First-principles data

Compound & System & Method & Remark & Result \\
\hline
gaseous SiF4(NHMe2) & name: (dimethylamine)tetrafluorosilicon & r²SCAN-D4//ωB97X-D3(BJ) & not checked against measurements; the ion is at best metastable & VDE of the anion (dissociated into weakly bound fragments) 2.69 eV \\
gaseous CH2FI & name: fluoroiodomethane & B2GP-PLYP-D3(BJ)//ωB97X-D3(BJ) & not checked against measurements; not a one-electron transition, so may not be a spectrum's first strong band & VDE of the anion (dissociated into weakly bound fragments) 3.16 eV \\
gaseous WO & name: tungsten monoxide & PBE0-D3(BJ)//ωB97X-D3(BJ) & not checked against measurements; includes a large, rough spin-orbit shift & vertical photodetachment energy of the anion 1.19 eV \\
gaseous NF3 & name: nitrogen trifluoride & ωB97M-V//ωB97X-D3(BJ) & not checked against measurements; spin-contaminated & vertical electron detachment energy of the strongly stretched anion 3.44 eV \\
gaseous RuEt & name: ethylruthenium & r²SCAN-D4//ωB97X-D3(BJ) & not checked against measurements & vertical photodetachment energy of the anion 0.72 eV \\
gaseous Zn(OH)(Me-amd) & name: (N,N'-dimethylacetamidinato)(hydroxo)zinc & B2GP-PLYP-D3(BJ)//ωB97X-D3(BJ) & not checked against measurements; the ion is at best metastable & vertical photodetachment energy of the anion 0.62 eV \\
gaseous IrO2Br2 & name: dibromodioxoiridium & B2GP-PLYP-D3(BJ)//ωB97X-D3(BJ) & not checked against measurements & vertical photodetachment energy of the anion 4.70 eV \\
gaseous IrOF2 & name: difluorooxoiridium & r²SCAN-D4//ωB97X-D3(BJ) & not checked against measurements; an electronic state is unsure & vertical photodetachment energy of the anion 3.24 eV \\